DFT results

compound	symmetry	case	method	result
half-Heusler TiRhSb	-	-	r2SCAN	volume 19 Å3/atom
YNi3Cu9	P-1, No. 2	Pt substitutional on Cu (next to 10 Cu, 3 Ni and 1 Y), 1 out of 18	r2SCAN+rVV10	density of states within about 0.4 eV of the Fermi energy 0.504 states/eV per atom